DFT results

formula & space group & system & functional & remark & result & experiment \\
\hline
Sn & Pm-3m & under 0.5 GPa & WC & doubtful & mean Fermi speed 13.45 10⁵ m/s & - \\
Li2 S4 Sc1 Ta1 & P2/m & +1.5% strain applied along the [010] axis & PBE & - & unit-cell edge length a 6.112 Å; length of lattice vector b 3.548 Å; c-axis lattice parameter 6.291 Å; mass per unit volume 4.480 g/cm³; mean NN distance 2.545 Å; shortest Li–neighbor distance in the first coordination shell 2.564 Å & - \\
SrFeCrF7 & C2/c & - & r²SCAN & - & largest atomic spin magnetic moment 3.700 Bohr magnetons & - \\
ordered Cd0.25Zn0.75O & Cm & P1-type order, 46% pairs of dissimilar atoms & PBE & doubtful: it includes the strain energy of another functional's geometry & formation enthalpy -1.3 eV per atom & - \\
Cl1 Na1 O3 & P21/m & - & PBEsol & - & electron band mass 2.41 mₑ & - \\
Ag3 Ni1 & P4/mmm & - & PBEsol & - & computed bandgap energy 0.0 eV & - \\
Ge1 Si3 Ta1 Ti1 & C222 & - & PET-OMat-S (machine-learned potential) & - & formation enthalpy -0.5 eV per atom & - \\
gahnite (ZnAl2O4) & - & -2.4% isotropic strain within the (001) plane & rSCAN & - & computed smallest direct gap 4.920 eV & - \\
IrCo2Ni & P3m1 & - & LDA & - & net magnetization 1.0 μB/atom & - \\
Cl3 Li2 & R-3c & - & LDA & - & average DOS within approximately ±0.2 eV of the Fermi level 1.017 states/eV per atom & - \\
tetragonal LiH2N & - & - & PBEsol & - & unit-cell edge length a 4.895 Å; c-axis lattice parameter 10.22 Å; mass per unit volume 1.246 g/cm³; mean NN distance 1.291 Å & a = 5.034, c = 10.256 Å (tetragonal), density = 1.178 g/cm³ (tetragonal) \\
Co1 Fe2 Ni3 Pt2 & Pmm2 & - & PBEsol & - & average volume per atom 12 Å^3/atom & - \\
ordered In0.25Sc0.5Al0.25N & P-4m2 & -0.75% isotropic strain within the (001) plane & PBEsol & without LO-TO splitting & highest optical phonon frequency at Γ 679 1/cm & - \\
N6 Ti5 Zr1 & C2/m & - & revTPSS & - & average DOS within approximately ±0.4 eV of the Fermi level 0.403 states/eV per atom & - \\
Al2 N3 Y1 & Immm & - & PBEsol & - & average volume per atom 11 Å^3/atom & - \\
Ca7MnIr2O12 & R32 & - & PBE+U & - & largest atomic spin magnetic moment 4.550 Bohr magnetons & - \\
KLiH2Te2 & Pm & - & PBE & - & mass per unit volume 2.911 g/cm³; mean NN distance 2.026 Å; unit-cell edge length a 4.799 Å; length of lattice vector b 5.218 Å; c-axis lattice parameter 7.157 Å; β (conventional cell) 105.2 deg & - \\
As1 Ta1 & P-6m2 & - & PBE & - & lowest ω_opt(Γ) (< 0 if imaginary) 237.5 1/cm & - \\
InGa5P6 & Cm & +2.4% shear strain between [100] and [001] & GFN1-xTB (tight binding) & - & elastic strain energy 1.287 meV/atom; shear component of the stress tensor 0.749 GPa & - \\
H1 Mo1 Ti1 & Cm & -3% strain applied along the [001] axis & PET-OMAD-S (machine-learned potential) & - & average volume per atom 11 Å^3/atom & - \\
Pb1 Si9 & R3m & under 2 GPa & PBE & - & unit-cell edge length a 3.917 Å; c-axis lattice parameter 48.64 Å; mass per unit volume 3.546 g/cm³; mean NN distance 2.373 Å; shortest Si–neighbor distance in the first coordination shell 2.328 Å; maximum distance from Si to its first-shell neighbors 2.658 Å & - \\
Sb2 Ta3 Zr3 & Pmm2 & lattice parameters set to Ta3Nb3Sb2 values & PBE & - & average DOS within approximately ±0.2 eV of the Fermi level 1.153 states/eV per atom & - \\
Al1 B1 N6 Sc4 & P3m1 & - & PBEsol & - & average volume per atom 12 Å^3/atom & - \\
Pt1 Se2 & P-3m1 & lattice parameters set to PtS2 values & PBE+D3(BJ) & without LO-TO splitting & highest optical phonon frequency at Γ 242 1/cm & - \\